First-principles data

Task: estimate the a collision-limit estimate on PBE0-D3(BJ) result for the gas-phase reaction InH2F → InHF + H (remark: not checked against measurements).
Answer: log10(k∞,max/s⁻¹) at 200 °C -13.8, log10(k∞,max/s⁻¹) at 300 °C -8.4 and log10(k∞,max/s⁻¹) at 400 °C -4.7

Q: What does a collision-limit estimate on ωB97M-V//PBE0-D3(BJ) give for the gas-phase reaction AlCl2(Me-amd) → AlCl2 + Me-amd (Me-amd: N,N'-dimethylacetamidinato) (remark: not checked against measurements)?
A: The log10(k∞,max/s⁻¹) at 200 °C is -37.8, the log10(k∞,max/s⁻¹) at 300 °C is -27.7 and the log10(k∞,max/s⁻¹) at 400 °C is -20.6.

Task: estimate the a collision-limit estimate on ωB97M-V//PBE0-D3(BJ) result for the gas-phase reaction Zn(iPrCp)2 → Zn(iPrCp) + iPrCp (remark: not checked against measurements).
Answer: log10(k∞,max/s⁻¹) at 200 °C -6.2, log10(k∞,max/s⁻¹) at 300 °C -1.3 and log10(k∞,max/s⁻¹) at 400 °C 2.1

Q: What does a collision-limit estimate on r²SCAN-D4//PBE0-D3(BJ) give for the gas-phase reaction MoF5(NiPr2) → MoF5 + NiPr2 (remark: not checked against measurements)?
A: The log10(k∞,max/s⁻¹) at 200 °C is -2.5, the log10(k∞,max/s⁻¹) at 300 °C is 1.5 and the log10(k∞,max/s⁻¹) at 400 °C is 4.3.

Q: What does a collision-limit estimate on PBE0-D3(BJ) give for the gas-phase reaction InMe2(SiH3) → InMe2 + SiH3 (remark: not checked against measurements)?
A: The log10(k∞,max/s⁻¹) at 200 °C is -10.7, the log10(k∞,max/s⁻¹) at 300 °C is -5.8 and the log10(k∞,max/s⁻¹) at 400 °C is -2.4.

Q: What does a collision-limit estimate on r²SCAN-D4//PBE0-D3(BJ) give for the gas-phase reaction [ZnH(NH2)]2 → 2 ZnH(NH2) (remark: not checked against measurements)?
A: The log10(k∞,max/s⁻¹) at 200 °C is 3.6, the log10(k∞,max/s⁻¹) at 300 °C is 6.1 and the log10(k∞,max/s⁻¹) at 400 °C is 7.9.

Task: estimate the a collision-limit estimate on PBE0-D3(BJ) result for the gas-phase reaction GaBr3(OMe2) → GaBr3 + Me2O (remark: not checked against measurements).
Answer: log10(k∞,max/s⁻¹) at 200 °C 8.3, log10(k∞,max/s⁻¹) at 300 °C 10.0 and log10(k∞,max/s⁻¹) at 400 °C 11.2

Task: estimate the a collision-limit estimate on CCSD(T)//PBE0-D3(BJ) result for the gas-phase reaction Os(CO)5 → Os(CO)4 + CO (remark: not checked against measurements).
Answer: log10(k∞,max/s⁻¹) at 200 °C 0.8, log10(k∞,max/s⁻¹) at 300 °C 3.8 and log10(k∞,max/s⁻¹) at 400 °C 5.9

Q: What does a collision-limit estimate on ωB97M(2)//PBE0-D3(BJ) give for the gas-phase reaction LaCp3(CO) → LaCp3 + CO (remark: not checked against measurements; at the collision or kT/h limit)?
A: The log10(k∞,max/s⁻¹) at 300 °C is 13.1.

Task: estimate the a collision-limit estimate on ωB97M-V//PBE0-D3(BJ) result for the gas-phase reaction BCl2(iPr-amd) → BCl2 + iPr-amd (iPr-amd: N,N'-diisopropylacetamidinato) (remark: not checked against measurements).
Answer: log10(k∞,max/s⁻¹) at 200 °C -38.6, log10(k∞,max/s⁻¹) at 300 °C -28.3 and log10(k∞,max/s⁻¹) at 400 °C -21.0

Task: estimate the a collision-limit estimate on CCSD(T)//PBE0-D3(BJ) result for the gas-phase reaction CoCp(CO)(NCMe) → CoCp(CO) + MeCN (NCMe: acetonitrile) (remark: not checked against measurements; a ground state's spin is unsure; a large T1 diagnostic).
Answer: log10(k∞,max/s⁻¹) at 200 °C 7.9, log10(k∞,max/s⁻¹) at 300 °C 9.7 and log10(k∞,max/s⁻¹) at 400 °C 11.0

Q: What does a collision-limit estimate on ωB97M(2)//PBE0-D3(BJ) give for the gas-phase reaction HfCp(NEtMe)3 → HfCp(NEtMe)2 + NEtMe (remark: not checked against measurements)?
A: The log10(k∞,max/s⁻¹) at 200 °C is -21.6, the log10(k∞,max/s⁻¹) at 300 °C is -14.3 and the log10(k∞,max/s⁻¹) at 400 °C is -9.1.

Task: estimate the a collision-limit estimate on r²SCAN-D4//PBE0-D3(BJ) result for the gas-phase reaction Bi(OH)2 → Bi(OH) + OH (remark: not checked against measurements).
Answer: log10(k∞,max/s⁻¹) at 200 °C -11.6, log10(k∞,max/s⁻¹) at 300 °C -6.7 and log10(k∞,max/s⁻¹) at 400 °C -3.2

Task: estimate the a collision-limit estimate on CCSD(T)//PBE0-D3(BJ) result for the gas-phase reaction MoF2 → MoF + F (remark: not checked against measurements).
Answer: log10(k∞,max/s⁻¹) at 200 °C -40.0, log10(k∞,max/s⁻¹) at 300 °C -30.2 and log10(k∞,max/s⁻¹) at 400 °C -23.4

Q: What does a collision-limit estimate on ωB97M(2)//PBE0-D3(BJ) give for the gas-phase reaction TaCl4(Me-amd) → TaCl3(Me-amd) + Cl (Me-amd: N,N'-dimethylacetamidinato) (remark: not checked against measurements)?
A: The log10(k∞,max/s⁻¹) at 200 °C is -24.5, the log10(k∞,max/s⁻¹) at 300 °C is -17.2 and the log10(k∞,max/s⁻¹) at 400 °C is -12.1.

Task: estimate the a collision-limit estimate on CCSD(T)//PBE0-D3(BJ) result for the gas-phase reaction SnH3(iPr) → SnH3 + iPr (remark: not checked against measurements).
Answer: log10(k∞,max/s⁻¹) at 200 °C -9.8, log10(k∞,max/s⁻¹) at 300 °C -4.9 and log10(k∞,max/s⁻¹) at 400 °C -1.4